DFT results

Compound, Case, Method, Remark, "Vacuum level offset between the modified and unmodified surfaces (modified minus unmodified), referenced to the bulk-like region of the slab [eV]"
"initially bare monoclinic WO3(001), after adsorbing 5.5 HCl per nm²", 1.08 nm² cell, RPBE//r2SCAN+rVV10, -, -0.08
"diamond(111), with one H on each top C atom, after adsorbing 4.6 H per nm²", 0.88 nm² cell, RPBE//r2SCAN+rVV10, "a rebuilt layer, which a real surface needn't reach; r2SCAN+rVV10 missed its lab check on level shifts", 0.02